Calculated properties

* wurtzite GaN with Zn on 8.33% of the cation sites and Zr on 8.33% of the cation sites, (0001) film at +2% biaxial strain, one quasi-random Ga40Zn4Zr4N48 cell, single domain: PBEsol (remark: not checked against measurements) stiffness tensor element c11 282 GPa, stiffness tensor element c12 105 GPa, stiffness tensor element c13 94 GPa, stiffness tensor element c33 282 GPa, stiffness tensor element c44 83 GPa
* polar Pca2₁ phase of ZrO2 with 6.25 cat.% Eu and compensating vacancies on 1.56% of O sites, σ = 0, Zr30Eu2O63 SQS (one configuration), monodomain, direction 1 = longest axis, direction 3 = +P defined from the fluorite structure: LDA (remark: not checked against measurements) stiffness tensor element c11 349 GPa, stiffness tensor element c22 389 GPa, stiffness tensor element c33 389 GPa, stiffness tensor element c23 143 GPa, stiffness tensor element c13 132 GPa, stiffness tensor element c12 164 GPa
* polar orthorhombic (Pca21) ZrO2 with Al on 3.12% of the cation sites and H on 1.56% of the anion sites, stress-free, one quasi-random Zr31AlO63H cell, single domain, axis 1 the long one and 3 along the polarization as counted from fluorite: r2SCAN+rVV10 (remark: not checked against measurements) stiffness tensor element c11 361 GPa, stiffness tensor element c22 379 GPa, stiffness tensor element c33 366 GPa, stiffness tensor element c23 124 GPa, stiffness tensor element c13 107 GPa, stiffness tensor element c12 140 GPa
* wurtzite ZnO:Y with 4.17% cation-site substitution and 2.08% of cation sites vacant for charge compensation, zero stress, one Zn45Y2O48 special quasirandom structure (SQS), single-domain: PBEsol (remark: not checked against measurements) stiffness tensor element c11 185 GPa, stiffness tensor element c12 112 GPa, stiffness tensor element c13 99 GPa, stiffness tensor element c33 202 GPa, stiffness tensor element c44 35 GPa
* polar orthorhombic (Pca21) HfO2 with La on 6.25% of the cation sites and W on 3.12% of the cation sites, stress-free, one quasi-random Hf29La2WO64 cell, single domain, axis 1 the long one and 3 along the polarization as counted from fluorite: r2SCAN+rVV10 (remark: not checked against measurements) stiffness tensor element c11 354 GPa, stiffness tensor element c22 391 GPa, stiffness tensor element c33 376 GPa, stiffness tensor element c23 131 GPa, stiffness tensor element c13 108 GPa, stiffness tensor element c12 142 GPa
* Si,Ti-codoped polar orthorhombic ZrO2 (Pca2₁) with 3.12% Si and 3.12% Ti on the cation sites, σ = 0, Zr30SiTiO64 SQS (one configuration), monodomain, direction 1 = longest axis, direction 3 = +P defined from the fluorite structure: HSE06 (remark: not checked against measurements; the polar phase is strongly distorted) stiffness tensor element c11 259 GPa, stiffness tensor element c22 409 GPa, stiffness tensor element c33 408 GPa, stiffness tensor element c23 144 GPa, stiffness tensor element c13 89 GPa, stiffness tensor element c12 111 GPa
* polar orthorhombic (Pca21) ZrO2 with La on 3.12% of the cation sites and H on 1.56% of the anion sites, stress-free, one quasi-random Zr31LaO63H cell, single domain, axis 1 the long one and 3 along the polarization as counted from fluorite: r2SCAN+rVV10 (remark: not checked against measurements) stiffness tensor element c11 360 GPa, stiffness tensor element c22 376 GPa, stiffness tensor element c33 363 GPa, stiffness tensor element c23 124 GPa, stiffness tensor element c13 107 GPa, stiffness tensor element c12 142 GPa
* orthorhombic Pca2_1 ZrO2 with La and Sc on 6.25% and 6.25% of the cation sites and compensating V_O on 3.12% of the O sites, σ = 0, Zr28La2Sc2O62 SQS (one configuration), monodomain, direction 1 = longest axis, direction 3 = +P defined from the fluorite structure: LDA (remark: not checked against measurements; a more distorted form of the stress-free polar phase is lower) stiffness tensor element c11 349 GPa, stiffness tensor element c22 359 GPa, stiffness tensor element c33 362 GPa, stiffness tensor element c23 132 GPa, stiffness tensor element c13 129 GPa, stiffness tensor element c12 151 GPa
* polar Pca2₁ phase of ZrO2 with 6.25 cat.% Sn, (111) film, 0% biaxial strain, Zr30Sn2O64 SQS cell, single domain, axis 1 = long axis, axis 3 ∥ P (fluorite reference): r2SCAN+rVV10 (remark: not checked against measurements) stiffness tensor element c11 334 GPa, stiffness tensor element c22 378 GPa, stiffness tensor element c33 365 GPa, stiffness tensor element c23 118 GPa, stiffness tensor element c13 88 GPa, stiffness tensor element c12 128 GPa
* Al,W-codoped polar orthorhombic HfO2 (Pca2₁) with 6.25% Al and 3.12% W on the cation sites, σ = 0, Hf29Al2WO64 SQS (one configuration), monodomain, direction 1 = longest axis, direction 3 = +P defined from the fluorite structure: LDA (remark: not checked against measurements) stiffness tensor element c11 383 GPa, stiffness tensor element c22 404 GPa, stiffness tensor element c33 399 GPa, stiffness tensor element c23 136 GPa, stiffness tensor element c13 117 GPa, stiffness tensor element c12 148 GPa
* La,V-codoped polar orthorhombic ZrO2 (Pca2₁) with 9.38% La and 9.38% V on the cation sites, σ = 0, Zr26La3V3O64 SQS (one configuration), monodomain, direction 1 = longest axis, direction 3 = +P defined from the fluorite structure: r2SCAN+rVV10 (remark: not checked against measurements; the polar phase is strongly distorted) stiffness tensor element c11 209 GPa, stiffness tensor element c22 299 GPa, stiffness tensor element c33 331 GPa, stiffness tensor element c23 119 GPa, stiffness tensor element c13 78 GPa, stiffness tensor element c12 80 GPa
* polar orthorhombic (Pca21) ZrO2 with Ca on 6.25% of the cation sites and Mo on 6.25% of the cation sites, stress-free, one quasi-random Zr28Ca2Mo2O64 cell, single domain, axis 1 the long one and 3 along the polarization as counted from fluorite: PBEsol (remark: not checked against measurements) stiffness tensor element c11 308 GPa, stiffness tensor element c22 341 GPa, stiffness tensor element c33 337 GPa, stiffness tensor element c23 113 GPa, stiffness tensor element c13 93 GPa, stiffness tensor element c12 118 GPa
* Sr,Mo-codoped polar orthorhombic HfO2 (Pca2₁) with 6.25% Sr and 6.25% Mo on the cation sites, σ = 0, Hf28Sr2Mo2O64 SQS (one configuration), monodomain, direction 1 = longest axis, direction 3 = +P defined from the fluorite structure: PBEsol (remark: not checked against measurements) stiffness tensor element c11 312 GPa, stiffness tensor element c22 356 GPa, stiffness tensor element c33 351 GPa, stiffness tensor element c23 120 GPa, stiffness tensor element c13 98 GPa, stiffness tensor element c12 122 GPa
* polar Pca2₁ phase of Hf0.5Zr0.5O2 with 12.5 cat.% Ti, (001) film, -2% biaxial strain, Hf14Zr14Ti4O64 SQS cell, single domain, axis 1 = long axis, axis 3 ∥ P (fluorite reference): r2SCAN (remark: not checked against measurements) stiffness tensor element c11 403 GPa, stiffness tensor element c22 396 GPa, stiffness tensor element c33 406 GPa, stiffness tensor element c23 140 GPa, stiffness tensor element c13 110 GPa, stiffness tensor element c12 167 GPa
* Sr-doped polar orthorhombic (Pca2_1) Hf0.5Zr0.5O2 with Sr on 3.12% of cation sites, compensating vacancies on 1.56% and uncompensated vacancies on 1.56% of the O sites, σ = 0, Zr16Hf15SrO62 SQS (one configuration), monodomain, direction 1 = longest axis, direction 3 = +P defined from the fluorite structure: LDA (remark: not checked against measurements) stiffness tensor element c11 387 GPa, stiffness tensor element c22 391 GPa, stiffness tensor element c33 383 GPa, stiffness tensor element c23 139 GPa, stiffness tensor element c13 134 GPa, stiffness tensor element c12 161 GPa
* polar orthorhombic (Pca21) Hf0.75Zr0.25O2 with Ge on 6.25% of the cation sites, stress-free, one quasi-random Hf23Zr7Ge2O64 cell, single domain, axis 1 the long one and 3 along the polarization as counted from fluorite: PBEsol (remark: not checked against measurements) stiffness tensor element c11 304 GPa, stiffness tensor element c22 374 GPa, stiffness tensor element c33 379 GPa, stiffness tensor element c23 130 GPa, stiffness tensor element c13 95 GPa, stiffness tensor element c12 118 GPa
* polar Pca2₁ phase of HfO2 doped with C on 1.56% of anion sites and compensated by vacancies on 1.56% of O sites, fully relaxed Hf32CO62 supercell, single-domain, x_1 along the long axis and x_3 along P, with P referenced to fluorite: PBEsol (remark: not checked against measurements) stiffness tensor element c11 375 GPa, stiffness tensor element c22 407 GPa, stiffness tensor element c33 405 GPa, stiffness tensor element c23 137 GPa, stiffness tensor element c13 120 GPa, stiffness tensor element c12 149 GPa